Computed values

formula; space group; case; functional; remark; result
elemental silicon (Si); -; Pt(Si)–Te(Si) pair, net spin 0 μB at charge +2 and 1 μB at charge +1; r2SCAN; -; "configuration-coordinate difference ΔQ between the q = +2 and q = +1 equilibrium geometries 1.84 amu^½ Å; maximum displacement of any atom between the q = +2 and q = +1 geometries 0.10 Å"
β-phase Si3N4 (0001) surface with areal densities of 6.0 NH2/nm² and 6.0 NH/nm²; -; "band of the scissor of NH2 bonded to Hf (mixed with the scissor of NH2 bonded to Hf and Si; 3 modes per cell) at the reacting site before the step N-H* + N-Hf(NH2)3* → (N)2Hf(NH2)2* + NH3 (earlier: HfCl4 binds at N-H and loses Cl as HCl, then NH3 replaces the grafted group's Cl with NH2, releasing HCl (three times)), 1.5 nm² cell"; r²SCAN+rVV10; -; share of the assigned vibration in the band 59 %
reaction Ir(CH2CHCH2)* + O* → Ir(CH2CHCH)* + OH* on the Ir(100) surface; -; -; RPBE//rev-vdW-DF2; this method puts whole depositions too far uphill; energy of reaction with all species adsorbed separately -0.32 eV
amorphous 2:1:3 indium-gallium-zinc oxide; -; "O atom (bonded to 2 In and 1 Zn; 3.78 Å from the defect) at interstitial H (charge -1; as a hydroxyl; nearest metals Zn at 2.5 Å, Zn at 2.5 Å, In at 2.7 Å, Ga at 2.7 Å and Zn at 3.2 Å)"; r2SCAN; "such values missed their lab check; a learned potential made the glass; it may ionize in a larger cell; metals trap two of the electrons, and in HSE06 such forms are almost never as stable as charge +1"; "¹⁷O NMR quadrupolar coupling parameter C_Q 5.03 MHz; asymmetry parameter η of the electric field gradient tensor 0.29"
monoclinic hafnium(IV) oxide; P2_1/c, #14; Nb(Hf)–Si(Hf) pair, in its lowest form at each charge; HSE06; "the supercell may bias an open shell's anisotropy; not checked against measurements"; "lowest principal value of the force dipole tensor at defect charge q = 0 (positive when it dilates the crystal) -19.1 eV; middle principal value of the elastic dipole tensor P_ij at q = 0 (positive = expands the crystal) 1.0 eV; maximum eigenvalue of the elastic dipole tensor P_ij for q = 0 (positive = expansive) 3.7 eV"
an extra Ag atom in amorphous Al3O3N; -; charge -1, Fermi level at mid-gap, mean over cells' lowest sites; DD-PBE0 on r²SCAN geometries; "not checked against measurements; a learned potential made the glass"; E_sol (ref. free Ag atom) 1.72 eV
the reaction Al(C2H5)2* → Al(C2H5)* + C2H5* on Al-terminated NiAl(100); -; -; harmonic transition-state theory on r²SCAN+rVV10//rev-vdW-DF2; the same calculation in rev-vdW-DF2 missed its lab check on barriers; "decadic logarithm of the forward rate coefficient in s⁻¹ at 200 °C 10.2; decadic logarithm of the forward rate coefficient in s⁻¹ at 300 °C 10.6; decadic logarithm of the forward rate coefficient in s⁻¹ at 400 °C 10.8; log10 of the reverse reaction rate per site in s⁻¹ at unit coverages and 300 °C 3.5"
α-Al2O3; R-3c; Ca on Al's site next to interstitial H, charge +2, spin 1, about C1 symmetry, nucleus: Al with 6 O at 1.80 to 2.12 Å, 5.85 Å from the atom with the most spin; DD-PBE0 on HSE06 geometries; the sign means little, as η is near 1; ²⁷Al quadrupolar coupling constant -6.20 MHz